Compound; Case; Theory; Remark; d(Si-O) of the new bond, product [Å]; d(H-O) of the new bond, product [Å]
amorphous SiO2 with 4.1 OH per nm²; reaction O-H* + SiMe3(NHSiMe3) → O-SiMe3* + SiMe3(NH2) (first ligand exchange), 1.45 nm² cell; r2SCAN+rVV10; one patch of a glass that a learned potential made; 1.69; 0.97